DFT results

We ran DFT-r2SCAN on SrGa2Sn3 (space group P6522) and found that its magnetic moment is 0.0 μB/atom.
We ran DFT-r2SCAN on Ir4Ge3 (space group P21/m, no. 11) (no spin) and found that its V/N is 16 Å³ per atom.
When Si3BP5 (space group P21) is calculated with r2SCAN+rVV10, the formation energy per atom is -0.1 eV atom⁻¹.
We ran DFT-r2SCAN on CrAgAl2 (space group P4/mmm) and found that its V/N is 17 Å³ per atom.
When SrGaSn5 (space group P3m1, no. 156) is calculated with PET-MAD, harmonic, on a structure that the potential relaxed and DFT didn't, the lowest Γ-point optical phonon frequency from a machine-learned potential (negative if imaginary) is 5 1/cm, the MLIP highest zone-center phonon frequency without the non-analytical correction is 204 1/cm, the MLIP-predicted frequency of the softest cell-doubling mode (negative for an unstable mode) is 2 1/cm, the MLIP minimum phonon frequency ω_min (negative if imaginary, otherwise 0) is 0 1/cm, the maximum phonon frequency (machine-learning potential) is 204 1/cm and the average phonon frequency from a machine-learning interatomic potential is 118 1/cm.
When CoMnBO5 (space group P63mc, no. 186) is calculated with r2SCAN+U, the site magnetic moment (max.) is 2.55 μB, the magnetisation μ_0M is 0.00 T and the min(E_non-FM) − E_FM is -2 meV per magnetic atom.
We ran DFT-r2SCAN on a (01-15)-oriented surface of NbMn2C2 (space group R-3m, no. 166) and found that its γ_surf is 1.7 J/m^2.
We ran r2SCAN+rVV10 on ScAs3S6 (space group P-1, no. 2) and found that its formation energy per atom is -0.6 eV atom⁻¹.